DFT results

compound; space group; theory; remark; maximum zone-center phonon frequency (no LO-TO splitting) [cm^-1]
WHfO4; I4_1md; PET-OMat-S (machine-learned potential); without LO-TO splitting; 753
Y6PSe3S2; C2/m; PET-OMat-S (machine-learned potential); without LO-TO splitting; 330
La2Mg3Sr; P4/mmm; DFT-PBEsol; without LO-TO splitting; 204
AlAgSr2; P2_1/m; PET-OMat-S (machine-learned potential); "doubtful: it relaxed to a cell whose proportions differ from the given one's by over 8%; without LO-TO splitting"; 221